DFT results

[binary-encounter-Bethe (BEB) theory on Hartree-Fock orbitals with an ωB97M-V threshold] gaseous Mo(MeCp)(CO)2(NO), name: dicarbonyl(methylcyclopentadienyl)(nitrosyl)molybdenum (remark: not checked against measurements; its ionization threshold is unsure; Hartree-Fock's electronic state may differ from DFT's): maximum total EI cross section = 25.7 Å², E(σ_max) for electron-impact ionization = 82 eV
[r²SCAN-D4//ωB97X-D3(BJ)] gas-phase dissociative electron attachment e⁻ + Si(NHtBu)2 → Si(NHtBu) + NHtBu⁻ (remark: not checked against measurements): thermochemical threshold at 0 K = 3.07 eV
[r²SCAN] H interstitial defect in amorphous InGaZnO4, cooling rate = 3 K/ps, hydroxyl form, q = +1, O bound to Zn/In at 1.97/2.12 Å, next-closest O to H 2.18 Å away (remark: a learned potential made the glass; this method's wavenumbers just missed their lab check): O-H stretching vibration wavenumber without anharmonic correction = 3631 cm^-1, O–H bond length = 0.971 Å, net atomic charge of H from Bader analysis = 0.60 e
[r²SCAN on r²SCAN+rVV10 geometries] adsorbate-free Mo(110), N atom (bonded to 2 C and Ti) of intact adsorbed Ti(NMe2)4, surface coverage 0.89 nm⁻²: ground-state QTAIM charge of N = -1.23 e
[LDA on r²SCAN+rVV10 geometries] unsupported (110) nanosheet of 9 cation layers taken from cubic rock-salt ZnO (Fm-3m), unpassivated (remark: not checked against measurements): specific surface energy (mean of both faces) = 1.83 J/m², energy relative to bulk wurtzite (P63mc) = 543.2 meV per cation, energy of the crystal that it was cut from relative to the bulk wurtzite (P63mc) phase = 216.6 meV per cation, absolute difference in E_vac between the top and bottom surfaces = 0.00 eV
[ωB97M-V//r²SCAN+rVV10] a-HfO2 (6.7 OH/nm²), reaction [C4H4N]* + HfCp(NMe2)3 → NMe2* + [C4H4N]Hf(C5H5)(NMe2)2 (HfCp(NMe2)3 = (cyclopentadienyl)tris(dimethylamido)hafnium) at a full inhibitor layer of pyrrole (bound by pyrrole + OH* → C4H4N* + H2O; 3.3 per nm²), simulation cell cross-section 1.19 nm² (remark: not checked against measurements; one patch of a glass that a learned potential made): ΔE_rxn (separated reactants → adsorbed products) = -1.23 eV, reaction energy from the separated reactants to the separated products = 0.11 eV
[LDA] La/Al co-substituted Sr4Ti3O10 (Ruddlesden-Popper phase, 2 La replacing Sr and 2 Al replacing Ti in 2 f.u.), lowest arrangement found, stress-free, space group P1, the ideal Ruddlesden-Popper cell's axes a ≤ b (remark: not checked against measurements; its symmetry isn't settled): unit cell parameter a = 3.809 Å, cell parameter along the b axis = 3.809 Å, length of lattice vector c = 27.652 Å, cell volume divided by the number of formula units = 200.55 Å3, mean interoctahedral B–X–B bond angle = 173.0 deg
[r²SCAN+rVV10] (0001) surface of β-Si3N4 with 6.0 NH2 nm⁻² and 6.0 NH nm⁻², etch step (*N)2(*NH)Si(NH2) + HF(g) + HF(g) → (*N)2(*NH)SiF + HF(g) + NH3(g) (HF replacing NH2, with a second HF as the proton's relay), 1.50 nm^2 surface supercell: d(Si–F) of the new bond in the product = 1.61 Å
[transition-state theory on r²SCAN+rVV10] clean copper (111) surface, reaction Hf(NMe2)4 → Hf(NMe2)3* + NMe2* (Hf(NMe2)4 = tetrakis(dimethylamido)hafnium) at a full inhibitor layer of methanethiol (bound by MeSH → CH3S* + ½ H2; 6.1 per nm²), 1.48 nm² supercell, gas pressure 10 Pa (remark: not checked against measurements; a surface atom is drawn up, over an unknown barrier; an unconfirmed saddle; with estimated vibrations): log10 of the frequency factor for reaction of the adsorbed molecule in s⁻¹ at 250 °C = 9.9, log k (base 10, k in s⁻¹) for the surface reaction from the adsorbed state at 250 °C = -12.4
[PBEsol on r²SCAN+rVV10 geometries] unsupported 6-cation-layer (010) slab cleaved from ferroelectric o-ZrO2 (Pca21), bulk P ∥ c, 2×1 cell, adsorbate-free (remark: not checked against measurements): specific surface energy (mean of both faces) = 1.58 J/m², ΔE_tot w.r.t. the bulk P21/c phase = 492.0 meV per cation, E(parent bulk) − E(monoclinic P21/c bulk) = 52.3 meV per cation, absolute difference in E_vac between the top and bottom surfaces = 0.00 eV
[harmonic transition-state theory on RPBE//rev-vdW-DF2] reaction Al(CH3CH(CH2)CH3)(iPr-amd)* → Al(CH3CH(CH2)CH3)* + iPr-amd* on Al/Co-terminated CoAl(110), iPr-amd: N,N'-diisopropylacetamidinate: base-10 logarithm of the forward reaction rate constant in s⁻¹ at 200 °C = 4.6, base-10 logarithm of the forward reaction rate constant in s⁻¹ at 300 °C = 6.0, base-10 logarithm of the forward reaction rate constant in s⁻¹ at 400 °C = 7.0, log10 of the reverse rate coefficient in s⁻¹ per surface site at 300 °C, for unit coverages of the reacting species = 9.0
[r²SCAN+rVV10] SiHMe3 adsorbed on Ru(0001), with a quarter layer of O in hcp hollows (2×2), 0.99 intact molecules per nm² (remark: at best metastable, as a reacted form is lower in r2SCAN+rVV10): deformation energy of the substrate = 0.02 eV, distortion energy of the adsorbate, E_dist,ads = 0.10 eV, interaction energy (E_int) of the distorted fragments, adsorbate and surface = -1.49 eV, nonlocal vdW term of the adsorption energy = -0.48 eV
[ωB97X-D3(BJ)] gaseous HfCp(NMe2)2⁻, singlet, anion of: (cyclopentadienyl)bis(dimethylamido)hafnium (remark: more diffuse functions might bind the anion more; the ion is at best metastable): charge on the Hf atom from Hirshfeld population analysis (HPA) = 0.27 e, total Hirshfeld charge of the cyclopentadienyl group = -0.52 e, lowest net charge (Hirshfeld) on an individual dimethylamide ligand = -0.39 e, highest Hirshfeld charge on an NMe2 ligand = -0.36 e
[r²SCAN-D4//ωB97X-D3(BJ)] gas-phase ion-pair formation e⁻ + Ir(MeCp)(C4H6) → Ir(MeCp)⁻ + 1,3-C4H6⁺ + e⁻, ligand: butadiene (remark: not checked against measurements): thermochemical threshold at 0 K = 12.17 eV
[HSE06 on r²SCAN geometries] amorphous In-Ga oxide (In:Ga = 3:1), O atom (bonded to 2 In and 1 Ga; 2.74 Å from the defect) at an O vacancy (charge 0; the missing O was bonded to 3 In and 1 Ga; nearest metals In at 1.9 Å, In at 2.2 Å, In at 2.5 Å, Ga at 3.1 Å and Ga at 3.5 Å) (remark: such values missed their lab check; a learned potential made the glass; it may ionize in a larger cell; includes a lasting rearrangement of the glass): electric quadrupole coupling constant C_Q of the O-17 nucleus = 5.84 MHz
[a collision-limit estimate on CCSD(T)//PBE0-D3(BJ)] the gas-phase reaction Ir(hfac)(C2H4)2 → Ir(hfac)(C2H4) + C2H4, hfac: hexafluoroacetylacetonato (remark: not checked against measurements): log10(k∞,max/s⁻¹) at 200 °C = -6.9, log10(k∞,max/s⁻¹) at 300 °C = -2.3, log10(k∞,max/s⁻¹) at 400 °C = 0.9
[harmonic transition-state theory on rev-vdW-DF2] the reaction SiClI* → SiCl* + I* on Ni-terminated δ-Ni2Si(100) (axes b < a < c) (remark: this method missed its lab check on barriers; an adsorbate has partly split; the saddle has no imaginary mode on a rigid slab): base-10 logarithm of the forward reaction rate constant in s⁻¹ at 200 °C = 8.1, base-10 logarithm of the forward reaction rate constant in s⁻¹ at 300 °C = 8.9, base-10 logarithm of the forward reaction rate constant in s⁻¹ at 400 °C = 9.5
[r²SCAN] nickel monoaluminide in Pm-3m, No. 221, relaxed [111] tensile loading at a fixed hydrostatic pressure of −2 GPa, stress and strain measured from equilibrium at that pressure (remark: past the first instability in r2SCAN): enthalpy per atom at 27.5% tensile strain relative to zero strain = 363.1 meV per atom, enthalpy per atom at 30% tensile strain relative to zero strain = 403.0 meV per atom
[ωB97M-V//ωB97X-D3(BJ)] gas-phase ion-pair formation e⁻ + AsMe3 → AsMe2⁺ + CH3⁻ + e⁻ (remark: not checked against measurements): thermochemical threshold at 0 K = 10.45 eV
[rev-vdW-DF2] As_Si in the surface plane of C54-TiSi2(111) (Si termination), indexed with a < b < c (remark: this method missed its lab check on pure metals; the clean surface is partly reconstructed): reaction energy of As-for-Si substitution by AsH3 gas, with 3/2 H2(g) and solid Si as by-products = -1.44 eV, segregation energy ΔE_seg referenced to a like site 4.4 Å beneath the surface (negative values favour this site) = -0.71 eV
[HISS] Si(001)/Si4O5N2 interface, Si dangling bond (backed by three Si, a model of the Pb1 centre) near the interface, 1.0 Å into the Si from interface 2, total charge 0, reaction: Si-H + H2O → Si-OH + H2 (remark: one path at one site in one model; the bonds that change differ from those named; not checked against measurements): IS energy vs. isolated neutral passivated site + H2O(g) = -0.17 eV, energy of the transition state with respect to a lone neutral passivated site and a free H2O molecule = 1.90 eV
[ωB97X-D3(BJ)] gaseous GaHEt2⁺, doublet, cation of: diethylhydridogallium: charge on the Ga atom from Hirshfeld population analysis (HPA) = 0.65 e, partial charge (Hirshfeld) of the lone H on central Ga = -0.05 e, least positive Hirshfeld charge on one ethyl ligand = 0.06 e, most positive Hirshfeld charge on one ethyl ligand = 0.34 e, Hirshfeld N_α − N_β for the Ga atom = 0.17, Hirshfeld spin on the terminal H bound directly to the central Ga = 0.03
[r²SCAN-D4//PBE0-D3(BJ)] gas-phase reaction [TaI5]2 → 2 TaI5 (remark: not checked against measurements): reaction enthalpy for dissociation at 298 K = 40.0 kJ/mol
[TASK] Ge on In's site with added H near the interface of amorphous HfO2 on amorphous In3GaZn2O8, 3.3 Å into the amorphous In3GaZn2O8 from interface 1 (remark: one site in one model; shallow levels aren't counted; its depth differs with its charge): energetically favored charge state with the Fermi level at the top of the valence band of amorphous In3GaZn2O8 = 2 e, most stable charge state when E_F lies at the CBM of a-In3GaZn2O8 = 0.00 e